When an atomic H adsorbate on the (111)-oriented surface of aluminum (Fm3̄m) (non-reconstructed (332) vicinal, 13.1 Å terraces separated by close-packed type-B steps with triangular microfacets, H at the step in 2-fold coordination with edge Al, H–H spacing 8.5 Å along the step) is calculated with DFT (PBEsol) (remark: not checked against measurements), the E − E(most stable terrace site) is -0.01 eV.
We ran r2SCAN+rVV10 on rescaled PBEsol geometries on an atomic S adsorbate on the (110)-oriented surface of molybdenum (Im3̄m) (bulk-terminated stepped (5 4 1̄) surface, step edge along [11̄1], terrace width 11.5 Å, one S per 8.1 Å of step length, step site coordinated to 1 Mo on the terrace, 1 Mo at the step edge and 2 Mo at the foot of the step) (remark: not checked against measurements) and found that its E − E(most stable terrace site) is 0.17 eV.
When adsorbed atomic O on the (111) surface of Co (Fm-3m) (unreconstructed, with the B step (close-packed, with a triangular microfacet), on the vicinal (332) surface with terraces 11.3 Å wide, one O per 7.3 Å of step, with O at the step, in an fcc hollow, bonded to 2 Co of the step's edge and 1 Co of the terrace) is calculated with r2SCAN+rVV10 on rescaled PBEsol geometries (remark: not checked against measurements; a single point with large forces left, so relaxing it would change the energy), the E − E(most stable terrace site) is -0.37 eV.